First-principles data

RPA+ on HSE06's orbitals gives interstitial beryllium diffusion in gallium antimonide GaSb (doubly positive) (remark: r2SCAN's barrier changed by +0.40 eV from the smaller supercell to the larger, so it may not be converged in the cell's size) a barrier to long-range migration in 3D of 0.36 eV.
r²SCAN gives an isolated Mo solute atom in sodium lutetium palladium oxide NaLuPd6O8 (Pm-3) (remark: it replaces Lu) a dissolution enthalpy under solute-saturated conditions of 3.76 eV, a ΔV on adding the solute of -0.5 Å³ per solute atom and an impurity magnetic moment of 1.3 Bohr magnetons.
r²SCAN gives the complex formed by a vacant gallium site and hafnium at the indium position in indium gallium zinc oxide InGaZnO4 (P2/m) (an ordered alloy) (remark: Hf_In–v_Ga can rearrange into a lower defect) a (−1/−2) CTL above the VBM of 0.69 eV.
r²SCAN gives the complex formed by oxygen at the fluorine position and sodium at the calcium position in α-CaF2 (remark: the host may rearrange around Na_Ca–O_F(+1); the host may rearrange around Na_Ca–O_F(0)) a (+1/0) CTL above the VBM of 0.80 eV.